First-principles data

alpha-GaN, copper substitutional on gallium (Cu(Ga)), net spin moment: 1 μB for charge -1, 0 μB for charge -2 | HSE06 | ΔQ (-1/-2) 1.05 amu^½ Å | maximum ionic displacement between the -1 and -2 charge states 0.14 angstrom
interstitial H in amorphous In-Ga-Zn oxide (In:Ga:Zn = 2:1:2) | DD-PBE0 (remark: a learned potential made the glass; not checked against measurements; leaves out levels buried in the valence band; some of its traps are shallow in r2SCAN, and may ionise in a larger cell) | standard deviation over sites of the filled Kohn-Sham defect level (charge -1, as a hydroxyl beside two trapped electrons) 0.45 eV
reaction SiI* → I* + Si* on Ni/Si-terminated NiSi(010) (axes b < a < c) | rev-vdW-DF2 (remark: this method missed its lab check; the saddle is mainly another motion than the bond's breaking) | forward barrier E_a,fwd, referenced to the adsorbed reactant 0.30 eV
freestanding (001)-oriented HfO2 thin film 2 cation layers thick, cut from the ferroelectric orthorhombic Pca2_1 phase, polar axis [001], adsorbed species: OH⁻ (positive face) and H⁺ (negative face), 1 each per 26 Å² | r2SCAN on r2SCAN+rVV10 geometries (remark: not checked against measurements; rough, as the bare film leaves this phase) | reaction energy ΔE per +/− charge pair deposited on the surfaces of the adsorbate-free slab, with H2O as reactant (negative if downhill) -0.661 eV